r2SCAN+rVV10 gives monoclinic Sn2WO7 [#14] a formation enthalpy of -2.0 eV per atom.
r2SCAN predicts that Cu3ScO3 [I4132] has a crystallographic density Dx of 4.62 g/cm³, an E_hull (compound itself excluded from the hull) of 207 meV/atom and a cohesive energy per atom of 4.96 eV per atom.
r2SCAN+U predicts that the (20-1) surface of Cu2NiCl6 [C2/m] has a surface energy of 0.1 J/m2.
r2SCAN predicts that tetragonal Ba4Mn2TaSbO11F [#109] has a modulus of rigidity (G) of 81 GPa and a Young's modulus of 203 GPa.
r2SCAN predicts that SrInRuO5 [Fmmm] has a largest site-resolved magnetic moment of 0.43 μ_B, a magnetisation μ0M of 0.00 T and an energy advantage of parallel spin alignment over the best alternative arrangement of -5 meV per magnetic atom.
HSE06 gives monoclinic K3Mg2Mn4Zn6P9 [#8] a calculated E_gap of 1.4 eV.
r2SCAN predicts that orthorhombic Ba3FeWN5 [#62] has a crystallographic density Dx of 6.19 g/cm³, an E_hull (compound itself excluded from the hull) of 179 meV/atom and a cohesive energy per atom of 5.03 eV per atom.
r2SCAN predicts that hexagonal NbMn4Rh3 [#187] has a bulk elastic modulus of 158 GPa.
r2SCAN predicts that orthorhombic Ba3SnO5 [#71] (no spin) has a calculated Eg^dir of 3.18 eV.
r2SCAN gives hexagonal Ti2GaB2 [#187] a formation enthalpy of -0.9 eV per atom.
r2SCAN gives rhombohedral GaTiN2 [#160] a net magnetization of 0.0 μB/atom.
r2SCAN+rVV10 gives monoclinic SiN2O7 [#7] (remark: the magnetic order is undecided) a net magnetization of 0.0 μB/atom.